DFT results

1. ordered CdSe0.75S0.25 in Amm2: PBEsol energy of mixing ΔE_mix (reference states: CdSe and CdS, both in space group P42/mnm) 4.407 meV/atom